Computed values

LC-ωPBE-D3(BJ)/SMD//B3LYP-D4 predicts that In-O bond breaking by HF2⁻(aq) in In2O3 modeled as an InF2(H2O)-OIn(OH)2(H2O) cluster (3 further explicit waters, etchant at 1 mol/L, a path on which the metal first binds the new group) (remark: this method missed its lab check; the change with temperature is unreliable; the metal has fewer neighbors than in many solids, so may react far more easily than its film; the metal may hold too few waters; ωB97M-V's barriers on metals are below measured ones; forms with a further bridge, which can be much lower, were left out) has a log₁₀(k_TST/s⁻¹) per bond (80 °C, [etchant] = 1 M) of 5.1.

PBE0-D3(BJ)/SMD//B3LYP-D4 predicts that the aqueous-phase hydrolysis of the In-O linkage by H3O⁺ in the In(OH)F(H2O)-OIn(OH)2(H2O) cluster representing In2O3 (3 further explicit waters, etchant at 1 mol/L, hydrolysis) (remark: this method missed its lab check; the change with temperature is unreliable; the metal has fewer neighbors than in many solids, so may react far more easily than its film; the metal may hold too few waters; ωB97M-V's barriers on metals are below measured ones; forms with a further bridge, which can be much lower, were left out) has a log₁₀(k_TST/s⁻¹) per bond (80 °C, [etchant] = 1 M) of 5.5 and a log₁₀(k_TST/s⁻¹) per bond (160 °C, [etchant] = 1 M) of 6.6.

r²SCAN-D4/SMD//B3LYP-D4 gives the aqueous cleavage of the Si-O bond of Si(OSiH3)2F-OSiH3 (a cluster model of SiO2) by HF with H3PO4 (3 further explicit waters, etchant at 1 mol/L, its parts already together, associative path) (remark: this method missed its lab check; the change with temperature is unreliable) a log10 k (Eyring, per bond, k in s⁻¹, 80 °C, 1 M preassociated etchant) of 2.9 and a log10 k (Eyring, per bond, k in s⁻¹, 160 °C, 1 M preassociated etchant) of 2.8.

r²SCAN-D4/SMD//B3LYP-D4 gives cleavage of the Si–O bond in Si(CH3)3-OSiH3, a molecular model of low-k organosilicate glass, by the NH2O⁻ ion in water (3 further explicit waters, etchant at 1 mol/L, associative path) (remark: this method missed its lab check; the change with temperature is unreliable) a log₁₀(k_TST/s⁻¹) per bond (80 °C, [etchant] = 1 M) of 2.5.

LC-ωPBE-D3(BJ)/SMD//B3LYP-D4 predicts that Si–O bond cleavage in Si(OSiH3)3-OH (a cluster model of SiO2) by H3PO4 in aqueous solution (3 further explicit waters, etchant at 1 mol/L, associative path) (remark: this method missed its lab check; the change with temperature is unreliable) has a log₁₀(k_TST/s⁻¹) per bond (80 °C, [etchant] = 1 M) of 1.3 and a log₁₀(k_TST/s⁻¹) per bond (160 °C, [etchant] = 1 M) of 1.2.

r²SCAN-D4/SMD//B3LYP-D4 gives Si-Ge bond breaking by OH⁻(aq) in SiGe modeled as a SiH2(OH)-Ge(GeH3)3 cluster (3 further explicit waters, etchant at 1 mol/L, associative path) (remark: this method missed its lab check; the change with temperature is unreliable; ωB97M-V's barriers for Ge and SiGe are far above those from measured etch rates) a log₁₀(k_TST/s⁻¹) per bond (80 °C, [etchant] = 1 M) of 4.7.

ωB97M-V/C-PCM//B3LYP-D4 gives the cleavage of the Si–O bond in Si(OH)3-OH by aqueous H2SO4 (3 further explicit waters, etchant at 1 mol/L, its parts already together, associative path) (remark: this method missed its lab check; the change with temperature is unreliable) a log10 k (Eyring, per bond, k in s⁻¹, 80 °C, 1 M preassociated etchant) of 4.7 and a log10 k (Eyring, per bond, k in s⁻¹, 160 °C, 1 M preassociated etchant) of 4.4.

ωB97M-V/C-PCM//B3LYP-D4 predicts that acid hydrolysis of the Si–N bond in SiH(NH2)2-NHSiH3 (a cluster model of H-rich nitride or polysilazane) by H3O⁺ in aqueous solution (3 further explicit waters, etchant at 1 mol/L, associative path) (remark: this method missed its lab check; the change with temperature is unreliable; probably overstates the barrier, as another protonated group would leave first; another path, with a much lower barrier, may be taken instead; ωB97M-V's Si-N barriers are far below those from measured etch rates) has a log₁₀(k_TST/s⁻¹) per bond (80 °C, [etchant] = 1 M) of 2.9 and a log₁₀(k_TST/s⁻¹) per bond (160 °C, [etchant] = 1 M) of 4.5.

ωB97M-V/C-PCM//B3LYP-D4 predicts that the Zr-N bond-breaking reaction in wet etching of an oxidized zirconium nitride surface (modeled as the cluster Zr(OH)3-NH2) by aqueous H3PO4 (3 further explicit waters, etchant at 1 mol/L, a path on which the metal first binds the new group) (remark: this method missed its lab check; the change with temperature is unreliable; the metal has fewer neighbors than in many solids, so may react far more easily than its film; the metal may hold too few waters; ωB97M-V's barriers on metals are below measured ones) has a log₁₀(k_TST/s⁻¹) per bond (80 °C, [etchant] = 1 M) of 4.1 and a log₁₀(k_TST/s⁻¹) per bond (160 °C, [etchant] = 1 M) of 5.6.

ωB97M-V/C-PCM//B3LYP-D4 predicts that the aqueous-phase oxidation of Ga(OH)2(H2O)-AsH2 (a cluster representing GaAs) at the Ga-As bond by the HO2⁻ ion (3 further explicit waters, etchant at 1 mol/L, multistep oxidation) (remark: this method missed its lab check; the change with temperature is unreliable; leaves out a competing branch in which the oxidant splits; B3LYP-D4 and ωB97M-V disagree, so the saddle may be misplaced; probably too high, as this functional overestimates saddles with a long O-O bond; the metal has fewer neighbors than in many solids, so may react far more easily than its film; the metal may hold too few waters; ωB97M-V's barriers on metals are below measured ones) has a log₁₀(k_TST/s⁻¹) per bond (80 °C, [etchant] = 1 M) of -3.0.

LC-ωPBE-D3(BJ)/SMD//B3LYP-D4 gives the Ge(GeH3)(OH)2-GeH3/H2O etch reaction (germanium cluster model, Ge-Ge bond breaking, H3PO4-assisted, aqueous) (3 further explicit waters, etchant at 1 mol/L, direct path with no adduct) (remark: this method missed its lab check; the change with temperature is unreliable; ωB97M-V's barriers for Ge and SiGe are far above those from measured etch rates) a log₁₀(k_TST/s⁻¹) per bond (80 °C, [etchant] = 1 M) of -11.3 and a log₁₀(k_TST/s⁻¹) per bond (160 °C, [etchant] = 1 M) of -8.9.

ωB97M-V/C-PCM//B3LYP-D4 gives the aqueous oxidation of the Si-Si bond of SiH-Si across the dimer of a nine-atom cage cut from Si(100) and capped with H (a cluster model of silicon) by peracetic acid (3 further explicit waters, etchant at 1 mol/L, one-step oxidation) (remark: this method missed its lab check; the change with temperature is unreliable) a log₁₀(k_TST/s⁻¹) per bond (80 °C, [etchant] = 1 M) of -7.5.